Simulation summary

compound & system & functional & remark & E$_a$,app along the proposed path (gas-phase reactant as reference) [eV] \\
\hline
MoOCl$_4$(ads) → MoCl$_4$(ads) + O(ads) on Mo(321) at an O precoverage of 10.8 nm⁻² & 1.11 nm² cell & r2SCAN+rVV10//rev-vdW-DF2 & the same calculation in rev-vdW-DF2 missed its lab check on clean surfaces' barriers; the layer rearranges into a higher form than its reference, and a lower one may exist; the barrier may be far too high, as the top wasn't joined to the reactant; no saddle, as the path falls straight to the products & -3.29 \\